Computed values

[SCAN] rubidium magnesium silver telluride RbMgAgTe₂ [#119], +0.5% strain applied along the [001] axis: elastic strain energy = 0.045 meV per atom, uniaxial stress (tension positive) = 0.160 GPa
[GGA-PBEsol] K2YInO4 [P2/m] (remark: doubtful): direction-averaged hole mass m_h (harmonic mean) = 1.231 m₀
[DFT-LDA] CdPtNiPb intermetallic [#216]: elastic stiffness constant C44 = 34.02 GPa, Poisson's ratio (Hill) = 0.436
[PET-MAD-S 1.6 (machine-learned potential)] YSi2 [P6/mmm], +1.6% uniaxial strain along [0001] (remark: without LO-TO splitting): highest Γ-point phonon frequency = 405 1/cm